Within HISS, vacant O site in amorphous In–Hf oxide (In:Hf = 5:1) (site-averaged value) (remark: a learned potential made the glass; leaves out levels buried in the valence band, so may be too shallow; some of its traps are shallow in r2SCAN, and may ionise in a larger cell) is found to have a filled KS defect level vs. CBM, q = 0 of -1.54 eV.
vacant O site in amorphous In–Sn oxide (In:Sn = 1:1) (site-averaged value) was studied in HISS (remark: a learned potential made the glass; leaves out levels buried in the valence band, so may be too shallow; some of its traps are shallow in r2SCAN, and may ionise in a larger cell), where its filled KS defect level vs. CBM, q = 0 equals -1.48 eV.
Within r²SCAN, interstitial H in amorphous In-Sc oxide (In:Sc = 5:1) (mean over sites) (remark: a learned potential made the glass; not checked against measurements; leaves out levels buried in the valence band, so may be too shallow; some of its traps are shallow in r2SCAN, and may ionise in a larger cell) is found to have an occupied Kohn–Sham defect level relative to the CBM, q = -1, hydroxyl beside two trapped electrons of -0.36 eV.
Within r²SCAN, H_O (one H on an O site) in amorphous In-Sn-Zn oxide with In:Sn:Zn = 4:1:1 (site-averaged value) (remark: a learned potential made the glass; not checked against measurements; leaves out levels buried in the valence band, so may be too shallow; some of its traps are shallow in r2SCAN, and may ionise in a larger cell) is found to have a filled KS defect level vs. CBM, q = -1 of 0.01 eV.
Within r²SCAN, H interstitial in amorphous In-Sn-Zn-O (In:Sn:Zn = 1:1:1) (site-averaged value) (remark: a learned potential made the glass; not checked against measurements; leaves out levels buried in the valence band, so may be too shallow; some of its traps are shallow in r2SCAN, and may ionise in a larger cell) is found to have an occupied Kohn–Sham defect level relative to the CBM, q = -1, hydroxyl beside two trapped electrons of -0.14 eV.
vacant O site in amorphous In–Ge oxide (In:Ge = 5:1) (O site coordinated to 4 In, mean of 9 sites) was studied in HSE (remark: a learned potential made the glass; probably too shallow; leaves out levels buried in the valence band; some of its traps are shallow in r2SCAN, and may ionise in a larger cell), where its filled KS defect level vs. CBM, q = 0 equals -0.80 eV.
Within HISS, an O vacancy holding one H in amorphous In-Nb oxide (In:Nb = 5:1) (mean over sites) (remark: a learned potential made the glass; not checked against measurements; leaves out levels buried in the valence band, so may be too shallow; some of its traps are shallow in r2SCAN, and may ionise in a larger cell) is found to have a filled KS defect level vs. CBM, q = -1 of -1.27 eV.
Within HISS, interstitial H in amorphous In-Al-Zn oxide (In:Al:Zn = 3:1:2) (mean over sites) (remark: a learned potential made the glass; not checked against measurements; leaves out levels buried in the valence band, so may be too shallow; some of its traps are shallow in r2SCAN, and may ionise in a larger cell) is found to have an occupied Kohn–Sham defect level relative to the CBM, q = -1, hydroxyl beside two trapped electrons of -1.16 eV.